DFT results

formula, system, functional, remark, C_Q (e²qQ/h) of ¹⁷O [MHz]
amorphous form of InGaZnO4, "O atom (bonded to 2 In, 1 Ga and 1 Zn; 2.31 Å from the defect) at interstitial H (charge +1; as a hydroxyl; nearest metals Zn at 2.4 Å, Ga at 2.5 Å, In at 2.8 Å, In at 2.9 Å and Zn at 2.9 Å)", LAK on r2SCAN geometries, such values missed their lab check; a learned potential made the glass; includes a lasting rearrangement of the glass, -3.27